First-principles data

At the r2SCAN level, RbSr2Nb3O10 (rubidium strontium niobium oxide) (space group P4/mmm, no. 123) shows a ΔEf of -3.1 eV atom⁻¹.
At the r2SCAN level, BeSiN2 (beryllium silicon nitride) (space group Pmc2_1, no. 26) shows a ΔEf of -1.4 eV atom⁻¹.
According to r2SCAN+rVV10, RbNaS3 (rubidium sodium sulfide) (space group Cmc2_1, no. 36) has a ΔEf of -0.9 eV atom⁻¹.
According to r2SCAN, ErRh2Zn intermetallic (space group Fm-3m, no. 225) has a ΔEf of -0.7 eV atom⁻¹.
At the r2SCAN level, Cs2TeF6 (space group P3m1) shows a ΔEf of -2.6 eV atom⁻¹.
According to PBE, Cl1 Hg2 I1 Na2 O2 (space group Pmma, no. 51) has a ΔEf of -0.9 eV atom⁻¹.
According to HSE06, Cs2BiTaO6 (space group Fm-3m) has a ΔEf of -1.6 eV atom⁻¹.
At the PBE level, Rb2CuCrCl6 (rubidium copper chromium chloride) (space group Fm-3m, no. 225) shows a ΔEf of -1.4 eV atom⁻¹.
According to HSE06, CaBe(CO3)2 (space group C2221) has a ΔEf of -2.2 eV atom⁻¹.
At the r2SCAN level, TmPt4In intermetallic (space group F-43m, no. 216) shows a ΔEf of -0.9 eV atom⁻¹.
At the r2SCAN+rVV10 level, B1 Be2 Br1 O3 (space group P3, no. 143) shows a ΔEf of -2.5 eV atom⁻¹.
According to r2SCAN+U, As2 Mn1 O6 (space group C2/c, no. 15) has a ΔEf of -1.6 eV atom⁻¹.
According to r2SCAN+rVV10, As4Se2S3 (space group P21/m) has a ΔEf of -0.1 eV atom⁻¹.
At the r2SCAN level, NiRhSi2 (nickel rhodium silicide) (space group Pmn2_1, no. 31) shows a ΔEf of -0.7 eV atom⁻¹.
At the r2SCAN level, KLa2Cu2As3 (space group P63/mmc) shows a ΔEf of -1.0 eV atom⁻¹.
At the r2SCAN level, CsKNiP2 (space group Cmcm) shows a ΔEf of -0.6 eV atom⁻¹.